Calculated properties

a mean-field microkinetic model on optB88-vdW//rev-vdW-DF2 (worse than guessing on published processes) run on thermal atomic layer deposition of Ir on Ir(100) using Ir(CH2CHCH2)(CO)3, O3 and H2, pulsed in that order, doses: 10 Pa for 2 s then 100 Pa for 10 s then 100 Pa for 10 s, with 5 s purges (remark: this model missed its lab check; the precursor already loosens a ligand as it lands; the model has no sink for the precursor's carbon, so any that stays limits growth; self-limited growth, with solid C favoured) finished: net Ir deposition per ALD cycle at 100 °C = 0.79 atoms/nm²